With DFT (r2SCAN), we obtain for ErFe2Si2 in #139 (-1% (001) biaxial strain) (remark: doubtful: it relaxed to a cell whose proportions differ from the given one's by over 8%) a net magnetization of 1.53 Bohr magnetons per atom. With hybrid DFT (HSE06), we obtain for TaCoSn in #216 (cell parameters taken from VCoSn) a net magnetization of 0.00 Bohr magnetons per atom. With SOGGA, we obtain for DyVO4 in #141 a net magnetization of 0.83 Bohr magnetons per atom. With r²SCAN50, we obtain for AuCrS2 in #166 (-1% (10-10) biaxial strain) a net magnetization of 0.00 Bohr magnetons per atom. Calculations on FeVO4 in #22 with r²SCAN-L yield a net magnetization of 0.00 Bohr magnetons per atom. With r²SCAN+rVV10, we obtain for Ta2VFe2Co in #12 (remark: doubtful) a net magnetization of 0.84 Bohr magnetons per atom. Calculations on SrCoS2O8 in #12 (cell parameters taken from BaCoS2O8) with DFT-PBEsol yield a net magnetization of 0.25 Bohr magnetons per atom. With mBEEF, we obtain for Ba2CuAuO4 in P4/mmm a net magnetization of 0.04 Bohr magnetons per atom. With hybrid DFT (HSE06), we obtain for MnO in #160 (cell parameters taken from CoO) a net magnetization of 0.00 Bohr magnetons per atom. Calculations on TiHg in P4/mmm with hybrid DFT (HSE06) yield a net magnetization of 0.50 Bohr magnetons per atom. With hybrid DFT (HSE06), we obtain for ReFeNi in P3m1 (remark: not the ground state) a net magnetization of 1.50 Bohr magnetons per atom. Calculations on Heusler TiCo2Al (-1% uniaxial deformation along [110]) with r²SCAN+SOC yield a net magnetization of 0.25 Bohr magnetons per atom. Measurements on unstrained TiCo2Al (L2_1, Fm-3m) find a saturation moment per atom of 0.177 μB. Calculations on Ta3MnS8 in #166 with hybrid DFT (HSE06) yield a net magnetization of 0.42 Bohr magnetons per atom. Calculations on Cu2Co in #164 with DFT-PBEsol yield a net magnetization of 0.49 Bohr magnetons per atom. Calculations on Cd3Pt6CoNi2 in C2/m with GAM yield a net magnetization of 0.39 Bohr magnetons per atom. Calculations on TiMo2Co in #44 with hybrid DFT (HSE06) yield a net magnetization of 0.39 Bohr magnetons per atom.